DFT results

1. rearranged fluorinated wurtzite-type ZnO(10$\bar{1}$0) with surface F, after 2-for-1 replacement of oxygen by fluorine (3.0 O replaced per nm²), reaction O(surface) + F2(g) → 2 F(surface) + 1/2 O2(g), 1.34 nm² cell: r2SCAN+rVV10 (remark: not checked against measurements; a rebuilt layer, which a real surface needn't reach) mean reaction energy between zero coverage and this coverage -4.73 eV